Simulation summary

Nd-doped tetragonal (P42/nmc) ZrO2 with Nd on 6.25% of cation sites and compensating vacancies on 1.56% of O sites, in-plane cell vectors of the polar phase's (111) plane scaled by -2% biaxial strain, own orientation of lowest energy, one special quasi-random Zr30Nd2O63 cell by LDA (remark: not checked against measurements) → shortest axis of the pseudocubic unit cell 5.038 Å, intermediate-length cell edge in the pseudocubic setting 5.070 Å, largest pseudocubic lattice parameter 5.089 Å
Nd-doped tetragonal (P42/nmc) HfO2 with Nd on 6.25% of cation sites and compensating vacancies on 1.56% of O sites, in-plane cell vectors of the polar phase's (001) plane scaled by 0% biaxial strain, own orientation of lowest energy, one special quasi-random Hf30Nd2O63 cell by PBEsol (remark: not checked against measurements; the tetragonal cell is distorted, and is tetragonal only on average) → shortest axis of the pseudocubic unit cell 5.041 Å, intermediate-length cell edge in the pseudocubic setting 5.099 Å, largest pseudocubic lattice parameter 5.254 Å
Pca2₁ HfO2 with 6.25% Y on cation sites, compensated by vacancies on 1.56% of O sites, in-plane cell vectors of the polar phase's (111) plane scaled by +3% biaxial strain, own orientation of lowest energy, one special quasi-random Hf30Y2O63 cell by r2SCAN (remark: not checked against measurements) → shortest axis of the pseudocubic unit cell 5.119 Å, intermediate-length cell edge in the pseudocubic setting 5.129 Å, largest pseudocubic lattice parameter 5.331 Å
Hf0.5Zr0.5O2 in the tetragonal P42/nmc phase with 3.12% magnesium and 6.25% tantalum substitution on the cation sublattice, 0 GPa, Zr15Hf14Ta2MgO64 quasirandom supercell, single configuration by PBEsol (remark: not checked against measurements; the tetragonal cell is distorted, and is tetragonal only on average) → shortest axis of the pseudocubic unit cell 5.060 Å, intermediate-length cell edge in the pseudocubic setting 5.061 Å, largest pseudocubic lattice parameter 5.177 Å
tetragonal (P42/nmc) Hf0.5Zr0.5O2 with Ag on 6.25% of the cation sites and compensating vacancies on 4.69% of the O sites, stress-free, one quasi-random Hf15Zr15Ag2O61 cell by HSE06 (remark: not checked against measurements; the tetragonal cell is distorted, and is tetragonal only on average) → shortest axis of the pseudocubic unit cell 5.106 Å, intermediate-length cell edge in the pseudocubic setting 5.114 Å, largest pseudocubic lattice parameter 5.169 Å
antipolar orthorhombic (Pbca) Hf0.5Zr0.5O2 with S on 1.56% of the anion sites, 0 GPa, Hf16Zr16O63S quasirandom supercell, single configuration by PBEsol (remark: not checked against measurements) → shortest axis of the pseudocubic unit cell 5.025 Å, intermediate-length cell edge in the pseudocubic setting 5.067 Å, largest pseudocubic lattice parameter 5.251 Å
HfO2 in the tetragonal P42/nmc phase with 3.12% scandium and 3.12% vanadium substitution on the cation sublattice, 0 GPa, Hf30ScVO64 quasirandom supercell, single configuration by HSE06 (remark: not checked against measurements; the tetragonal cell is distorted, and is tetragonal only on average) → shortest axis of the pseudocubic unit cell 5.061 Å, intermediate-length cell edge in the pseudocubic setting 5.085 Å, largest pseudocubic lattice parameter 5.209 Å
barium and niobium co-doped o-HfO2 (Pbcn), dopant contents 3.12% Ba and 6.25% Nb of cation sites, 0 GPa, Hf29Nb2BaO64 quasirandom supercell, single configuration by r2SCAN (remark: not checked against measurements) → shortest axis of the pseudocubic unit cell 4.920 Å, intermediate-length cell edge in the pseudocubic setting 5.227 Å, largest pseudocubic lattice parameter 5.743 Å
antipolar Pbca phase of HfO2 with Y and V substituted on 6.25% and 6.25% of the cation sites, respectively, 0 GPa, Hf28Y2V2O64 quasirandom supercell, single configuration by PBEsol (remark: not checked against measurements) → shortest axis of the pseudocubic unit cell 4.987 Å, intermediate-length cell edge in the pseudocubic setting 5.048 Å, largest pseudocubic lattice parameter 5.209 Å
lanthanum and hydrogen co-doped monoclinic HfO2 (P21/c) with cation-site and anion-site dopant fractions of 6.25% and 3.12% respectively, 0 GPa, Hf30La2O62H2 quasirandom supercell, single configuration by r2SCAN (remark: not checked against measurements) → shortest axis of the pseudocubic unit cell 5.146 Å, intermediate-length cell edge in the pseudocubic setting 5.212 Å, largest pseudocubic lattice parameter 5.311 Å
Pca2₁ Hf0.5Zr0.5O2 with 6.25% Ca on cation sites, compensated by vacancies on 3.12% of O sites, in-plane cell vectors of the polar phase's (111) plane scaled by +2% biaxial strain, own orientation of lowest energy, one special quasi-random Hf15Zr15Ca2O62 cell by r2SCAN (remark: not checked against measurements) → shortest axis of the pseudocubic unit cell 5.101 Å, intermediate-length cell edge in the pseudocubic setting 5.148 Å, largest pseudocubic lattice parameter 5.306 Å
Pca2₁ HfO2 with 6.25% La on cation sites, compensated by vacancies on 1.56% of O sites, in-plane cell vectors of the polar phase's (111) plane scaled by -2% biaxial strain, own orientation of lowest energy, one special quasi-random Hf30La2O63 cell by r²SCAN+rVV10 (remark: not checked against measurements) → shortest axis of the pseudocubic unit cell 5.028 Å, intermediate-length cell edge in the pseudocubic setting 5.063 Å, largest pseudocubic lattice parameter 5.220 Å
antipolar o-ZrO2 (Pbca) with 12.5% La cation substitution compensated by 3.12% vacancies on the O sublattice, in-plane cell vectors of the polar phase's (001) plane scaled by -2% biaxial strain, own orientation of lowest energy, one special quasi-random Zr28La4O62 cell by r2SCAN (remark: not checked against measurements) → shortest axis of the pseudocubic unit cell 5.047 Å, intermediate-length cell edge in the pseudocubic setting 5.190 Å, largest pseudocubic lattice parameter 5.339 Å
titanium-doped tetragonal-phase Hf0.5Zr0.5O2 (P42/nmc), doping level 12.5% of cation sites, in-plane cell vectors of the polar phase's (111) plane scaled by -2% biaxial strain, own orientation of lowest energy, one special quasi-random Hf14Zr14Ti4O64 cell by r2SCAN (remark: not checked against measurements; the tetragonal cell is distorted, and is tetragonal only on average) → shortest axis of the pseudocubic unit cell 5.042 Å, intermediate-length cell edge in the pseudocubic setting 5.044 Å, largest pseudocubic lattice parameter 5.264 Å
P21/c monoclinic phase of HfO2 with Lu dopants at 6.25% of cation sites and charge-neutralizing O vacancies at 1.56% of sites, in-plane cell vectors of the polar phase's (111) plane scaled by 0% biaxial strain, own orientation of lowest energy, one special quasi-random Hf30Lu2O63 cell by r2SCAN (remark: not checked against measurements; the monoclinic phase is strongly distorted) → shortest axis of the pseudocubic unit cell 5.075 Å, intermediate-length cell edge in the pseudocubic setting 5.182 Å, largest pseudocubic lattice parameter 5.406 Å
La:Hf0.75Zr0.25O2 in the non-polar Pbcn phase, with La on 6.25% of cation sites and compensating V_O on 1.56% of O sites, 0 GPa, Hf23Zr7La2O63 quasirandom supercell, single configuration by PBEsol (remark: not checked against measurements) → shortest axis of the pseudocubic unit cell 4.995 Å, intermediate-length cell edge in the pseudocubic setting 5.205 Å, largest pseudocubic lattice parameter 5.629 Å
antipolar o-Hf0.5Zr0.5O2 (Pbca) with 12.5% Y cation substitution compensated by 3.12% vacancies on the O sublattice, in-plane cell vectors of the polar phase's (001) plane scaled by 0% biaxial strain, own orientation of lowest energy, one special quasi-random Hf14Zr14Y4O62 cell by PBEsol (remark: not checked against measurements) → shortest axis of the pseudocubic unit cell 5.073 Å, intermediate-length cell edge in the pseudocubic setting 5.113 Å, largest pseudocubic lattice parameter 5.245 Å
P21/c monoclinic phase of ZrO2 with Sc dopants at 12.5% of cation sites and charge-neutralizing O vacancies at 3.12% of sites, in-plane cell vectors of the polar phase's (001) plane scaled by -2% biaxial strain, own orientation of lowest energy, one special quasi-random Zr28Sc4O62 cell by PBEsol (remark: not checked against measurements) → shortest axis of the pseudocubic unit cell 4.952 Å, intermediate-length cell edge in the pseudocubic setting 5.114 Å, largest pseudocubic lattice parameter 5.381 Å
monoclinic (P21/c) ZrO2 with Y on 12.5% of the cation sites and compensating vacancies on 3.12% of the O sites, clamped to the polar phase's (001) plane at 0% biaxial strain, in its own lowest orientation, one quasi-random Zr28Y4O62 cell by r²SCAN+rVV10 (remark: not checked against measurements) → shortest axis of the pseudocubic unit cell 5.101 Å, intermediate-length cell edge in the pseudocubic setting 5.283 Å, largest pseudocubic lattice parameter 5.322 Å
ZrO2 in the tetragonal P42/nmc phase with 6.25% calcium and 12.5% tantalum substitution on the cation sublattice, 0 GPa, Zr26Ta4Ca2O64 quasirandom supercell, single configuration by r²SCAN+rVV10 (remark: not checked against measurements) → shortest axis of the pseudocubic unit cell 5.078 Å, intermediate-length cell edge in the pseudocubic setting 5.089 Å, largest pseudocubic lattice parameter 5.208 Å
lanthanum and hydrogen co-doped monoclinic HfO2 (P21/c) with cation-site and anion-site dopant fractions of 3.12% and 1.56% respectively, 0 GPa, Hf31LaO63H quasirandom supercell, single configuration by r2SCAN (remark: not checked against measurements) → shortest axis of the pseudocubic unit cell 5.133 Å, intermediate-length cell edge in the pseudocubic setting 5.194 Å, largest pseudocubic lattice parameter 5.305 Å
tetragonal P42/nmc Hf0.5Zr0.5O2 with Sc substituting 6.25% of the cation sites and H substituting 3.12% of the anion sites, 0 GPa, Hf15Zr15Sc2O62H2 quasirandom supercell, single configuration by r²SCAN+rVV10 (remark: not checked against measurements) → shortest axis of the pseudocubic unit cell 5.058 Å, intermediate-length cell edge in the pseudocubic setting 5.058 Å, largest pseudocubic lattice parameter 5.176 Å
antipolar orthorhombic (Pbca) HfO2 with La on 12.5% of the cation sites and compensating vacancies on 3.12% of the O sites, clamped to the polar phase's (111) plane at 0% biaxial strain, in its own lowest orientation, one quasi-random Hf28La4O62 cell by r²SCAN+rVV10 (remark: not checked against measurements) → shortest axis of the pseudocubic unit cell 5.059 Å, intermediate-length cell edge in the pseudocubic setting 5.154 Å, largest pseudocubic lattice parameter 5.274 Å
antipolar orthorhombic (Pbca) HfO2 with Y on 12.5% of the cation sites and compensating vacancies on 3.12% of the O sites, with the dopants clustered on neighbouring sites, Hf28Y4O62 cell at its equilibrium lattice parameters by LDA → shortest axis of the pseudocubic unit cell 4.997 Å, intermediate-length cell edge in the pseudocubic setting 5.063 Å, largest pseudocubic lattice parameter 5.180 Å
antipolar Pbca-HfO2 with 6.25% of the host cations replaced by cerium, in-plane cell vectors of the polar phase's (001) plane scaled by +1% biaxial strain, own orientation of lowest energy, one special quasi-random Hf30Ce2O64 cell by r2SCAN (remark: not checked against measurements) → shortest axis of the pseudocubic unit cell 5.000 Å, intermediate-length cell edge in the pseudocubic setting 5.109 Å, largest pseudocubic lattice parameter 5.321 Å
antipolar Pbca phase of ZrO2, in-plane cell vectors of the polar phase's (101) plane scaled by +1% biaxial strain, own orientation of lowest energy by r2SCAN (remark: not checked against measurements) → shortest axis of the pseudocubic unit cell 5.069 Å, intermediate-length cell edge in the pseudocubic setting 5.123 Å, largest pseudocubic lattice parameter 5.293 Å
antipolar o-ZrO2 (Pbca) with 12.5% Gd cation substitution compensated by 3.12% vacancies on the O sublattice, in-plane cell vectors of the polar phase's (001) plane scaled by -2% biaxial strain, own orientation of lowest energy, one special quasi-random Zr28Gd4O62 cell by PBEsol (remark: not checked against measurements) → shortest axis of the pseudocubic unit cell 4.997 Å, intermediate-length cell edge in the pseudocubic setting 5.173 Å, largest pseudocubic lattice parameter 5.296 Å
antipolar Pbca phase of ZrO2 with Zn and Mo substituted on 6.25% and 6.25% of the cation sites, respectively, 0 GPa, Zr28Zn2Mo2O64 quasirandom supercell, single configuration by r2SCAN (remark: not checked against measurements) → shortest axis of the pseudocubic unit cell 5.024 Å, intermediate-length cell edge in the pseudocubic setting 5.087 Å, largest pseudocubic lattice parameter 5.246 Å
antipolar o-ZrO2 (Pbca) with 6.25% La cation substitution compensated by 1.56% vacancies on the O sublattice, in-plane cell vectors of the polar phase's (001) plane scaled by 0% biaxial strain, own orientation of lowest energy, one special quasi-random Zr30La2O63 cell by r2SCAN (remark: not checked against measurements) → shortest axis of the pseudocubic unit cell 5.099 Å, intermediate-length cell edge in the pseudocubic setting 5.129 Å, largest pseudocubic lattice parameter 5.317 Å
tetragonal (P42/nmc) HfO2 with Ag on 6.25% of the cation sites and compensating vacancies on 4.69% of the O sites, stress-free, one quasi-random Hf30Ag2O61 cell by LDA (remark: not checked against measurements; the tetragonal cell is distorted, and is tetragonal only on average) → shortest axis of the pseudocubic unit cell 5.035 Å, intermediate-length cell edge in the pseudocubic setting 5.040 Å, largest pseudocubic lattice parameter 5.075 Å
antipolar o-HfO2 (Pbca) with 12.5% Sc cation substitution compensated by 3.12% vacancies on the O sublattice, in-plane cell vectors of the polar phase's (001) plane scaled by 0% biaxial strain, own orientation of lowest energy, one special quasi-random Hf28Sc4O62 cell by LDA (remark: not checked against measurements) → shortest axis of the pseudocubic unit cell 4.986 Å, intermediate-length cell edge in the pseudocubic setting 5.009 Å, largest pseudocubic lattice parameter 5.154 Å
antipolar orthorhombic (Pbca) ZrO2 with Ba on 6.25% of the cation sites and compensating vacancies on 3.12% of the O sites, clamped to the polar phase's (001) plane at 0% biaxial strain, in its own lowest orientation, one quasi-random Zr30Ba2O62 cell by LDA (remark: not checked against measurements) → shortest axis of the pseudocubic unit cell 5.012 Å, intermediate-length cell edge in the pseudocubic setting 5.082 Å, largest pseudocubic lattice parameter 5.254 Å